DFT results

Crystal  Symmetry  Case  Functional  Remark  Result
tetragonal Cs$_2$KOI  No. 123  -  vdW-DF3-opt1  -  atomic volume 35 Å^3/atom
rhombohedral CsNa$_2$Sb  No. 160  -  MACE-MPA-0 (machine-learned potential)  -  compression modulus 11 GPa
rock-salt strontium monoselenide  No. 225  -  r2SCAN  -  highest Γ-point phonon frequency of the simulation cell 148.4 1/cm
tetragonal SnCd$_4$Se$_5$  No. 82  +3% equibiaxial strain in (001)  r2SCAN  -  static ε$_r$ 12
NbVPt3Zn  I4/mmm  -  r²SCAN+SOC  -  electronic density of states near the Fermi level (within about 0.4 eV) 0.553 states/eV per atom; mixing enthalpy with respect to P4/mmm V$_2$Pt$_3$Zn and P4/mmm Nb$_2$Pt$_3$Zn 5.846 meV/atom
YWN3  Pm  -  PET-OMat-S (machine-learned potential)  -  atomic volume 16 Å^3/atom
PtIr  Pmmn  -  PBEsol  -  electronic density of states near the Fermi level (within about 0.2 eV) 1.102 states/eV per atom; average Fermi velocity 4.091 10⁵ m/s; Drude plasma energy ħω_p averaged over directions 6.908 eV; product of resistivity and electron mean free path, averaged over directions 5.710 10⁻¹⁶ Ω m²
orthorhombic Cr$_5$Pb  No. 65  keeping the V$_5$Pb lattice  MACE-MPA-0 (machine-learned potential)  without LO-TO splitting  top zone-centre optical mode 227 1/cm